Task: estimate the MACE-MPA-0+D3(BJ) (machine-learned potential) result for ordered CsSnBr1.5I1.5 in Pmmm (-0.75% isotropic strain within the (001) plane).
Answer: strain energy per atom 0.813 meV atom⁻¹ and ⟨σ_∥⟩ (tension positive) -0.409 GPa

Task: estimate the MACE-MPA-0 (machine-learned potential) result for ordered AlP0.875As0.125 in Pmm2 ([010] axis strained by +2%, remaining dimensions unchanged).
Answer: strain energy per atom 4.239 meV atom⁻¹ and stress along the uniaxial loading direction (positive for tension) 3.188 GPa

Q: What does PBEsol+D3(BJ) give for the cadmium chloride CdCl2 in R-3m (sheared by +4.5% between the [1-100] and [0001] axes)?
A: The strain energy per atom is 1.141 meV atom⁻¹ and the shear stress τ is 0.320 GPa.

Task: estimate the GGA-PBE result for the cesium zirconium tin iodide Cs4ZrSnI12 in R-3m (+2.25% isotropic strain within the (11-20) plane).
Answer: strain energy per atom 1.831 meV atom⁻¹ and ⟨σ_∥⟩ (tension positive) 0.268 GPa

Q: What does GGA-PBE give for hexagonal perovskite CsMgCl3 (-3.6% isotropic strain within the (0001) plane)?
A: The strain energy per atom is 9.398 meV atom⁻¹ and the ⟨σ_∥⟩ (tension positive) is -1.409 GPa.

Q: What does SevenNet-l3i5+D3(BJ) (machine-learned potential) give for hexagonal La2O3 in P-3m1 (under uniaxial strain of -2% in the [0001] direction)?
A: The strain energy per atom is 1.779 meV atom⁻¹ and the stress along the uniaxial loading direction (positive for tension) is -1.750 GPa.

Q: What does GGA-PBEsol give for Ti2N2O in Cmc21 (-0.75% isotropic strain within the (010) plane)?
A: The strain energy per atom is 0.777 meV atom⁻¹ and the ⟨σ_∥⟩ (tension positive) is -1.000 GPa.

Q: What does SevenNet-0 (machine-learned potential) give for PtPb4 intermetallic in P4/nbm (-2.25% biaxial strain parallel to (100), zero out-of-plane strain)?
A: The strain energy per atom is 9.220 meV atom⁻¹ and the ⟨σ_∥⟩ (tension positive) is -2.420 GPa.